Calculated properties

amorphous SiO2 with 4.1 OH per nm², band of the Si-O stretch of OH bonded to Si (mixed with the Si-O stretch of O bonded to Hf and Si; the higher in wavenumber of 2 such; one mode per cell) at the reacting site after the step O-H* + O-HfCl3* → (O)2HfCl2* + HCl (earlier: HfCl4 binds at O-H and loses Cl as HCl), 1.5 nm² cell by PBEsol (remark: one small patch, and a learned potential made the glass; the product may have lower forms) → average length of the stretching bonds 1.608 Å